Simulation summary

At the r²SCAN+U level, NaLaFeO4 (P4/nmm) shows a density ρ of 5.19 g/cm3 and a N(EF) of 0.254 per eV per atom.
According to r²SCAN+U+rVV10, FeO(OH) (Cmc21) has a density ρ of 3.86 g/cm3 and an energy above the convex hull of competing phases of 56 meV/atom. When FeO(OH) (goethite (α), Pnma) is measured, the density is 4.28 g/cm³.
According to r2SCAN, Sr2(CN2)Br2 (C2/m) has a density ρ of 3.86 g/cm3, an energy above the convex hull of competing phases of -35 meV/atom and a cohesive energy Ec of 4.98 eV per atom.
According to optB86b-vdW, BaZnSb2 (I4/mmm) has a density ρ of 6.26 g/cm3, an energy above the convex hull of competing phases of 7 meV/atom and a N(EF) of 0.14 per eV per atom. Experimentally, it has a density of 6.12 g/cm³ (SrZnBi2 type, single crystal, X-ray density, X-ray diffraction).
At the r2SCAN level, Rh2VSn (I4/mmm) shows a density ρ of 10.23 g/cm3, an energy above the convex hull of competing phases of -24 meV/atom, a cohesive energy Ec of 5.19 eV per atom and a N(EF) of 0.37 per eV per atom.
At the r²SCAN+rVV10 level, Eu3HSCl5 (Cm) shows a density ρ of 4.39 g/cm3 and a cohesive energy Ec of 4.25 eV per atom.
According to r²SCAN+rVV10, AgInCr2Te4 (I-42m) has a density ρ of 5.50 g/cm3, an energy above the convex hull of competing phases of 178 meV/atom, a cohesive energy Ec of 3.13 eV per atom and a N(EF) of 0.38 per eV per atom.
According to r2SCAN, NaBS2O8 (P-4) has a density ρ of 2.61 g/cm3, an energy above the convex hull of competing phases of 67 meV/atom and a cohesive energy Ec of 4.69 eV per atom.
According to PBE, Th3MnAl3Ge2 (P-62m) has a density ρ of 8.45 g/cm3, an energy above the convex hull of competing phases of 9 meV/atom, a cohesive energy Ec of 5.04 eV per atom and a N(EF) of 0.47 per eV per atom.
According to r²SCAN+U+rVV10, MnTi2I6 (P-31m) has a density ρ of 4.90 g/cm3 and an energy above the convex hull of competing phases of 0 meV/atom.
At the r2SCAN level, ScTi2ZnAl6 (Cmmm) shows a density ρ of 3.79 g/cm3, an energy above the convex hull of competing phases of 16 meV/atom, a cohesive energy Ec of 4.10 eV per atom and a N(EF) of 0.40 per eV per atom.
At the r²SCAN+rVV10 level, HfOS (hafnium oxysulfide) (P213) shows a density ρ of 8.29 g/cm3, an energy above the convex hull of competing phases of -19 meV/atom and a cohesive energy Ec of 7.06 eV per atom.
According to PBE, PuScNi3Ga (P-3m1) has a density ρ of 9.72 g/cm3, an energy above the convex hull of competing phases of -4 meV/atom, a cohesive energy Ec of 4.54 eV per atom and a N(EF) of 1.39 per eV per atom.
According to r2SCAN, NaAlSiO4 (P-6) has a density ρ of 3.89 g/cm3, an energy above the convex hull of competing phases of 190 meV/atom and a cohesive energy Ec of 5.74 eV per atom. Measurements on NaAlSiO4 (nepheline, hexagonal, P63) find a density of 2.62 g/cm³ (294 K).
At the PBE level, CdP2 (I4122) shows a density ρ of 4.21 g/cm3 and a cohesive energy Ec of 2.70 eV per atom. In experiments on CdP2 (α, Pna21), the density is 4.19 g/cm³ (single crystal, directly measured density).
According to r2SCAN, Sc2Al3Si (Amm2) has a density ρ of 3.03 g/cm3, an energy above the convex hull of competing phases of 210 meV/atom, a cohesive energy Ec of 4.32 eV per atom and a N(EF) of 0.46 per eV per atom.